Formula	Symmetry	Case	Functional	Work function Φ [eV]	experiment
hexagonal BiCu(11-20) surface	P6_3/mmc, No. 194	6.6 Å film	r²SCAN	4.44	-
Cd	Fm-3m	(001) surface, 11.3 Å film	PBE	4.15	Cd (P63/mmc): work function = 4 eV (photoelectric)
LuAl3	P63/mmc	(0001) surface, 6.9 Å film	BLYP	3.12	-
AuCuSn2	P312	(11-20) surface, 11.0 Å film	r2SCAN+D3(BJ)-ATM+SOC	4.45	-
CaC2-type lutetium dicarbide(100) surface	-	8.8 Å film	LDA	3.77	-
NaTl-type LiZn(111) surface	-	10.5 Å film	PBE	2.69	-
LiIn	Pm-3m	(110) surface, 14.2 Å film	PBEsol	3.51	-
hexagonal tungsten mononitride(10-10) surface	P6_3mc, No. 186	7.6 Å film	r²SCAN	4.35	WN (phase not stated): work function = 5 eV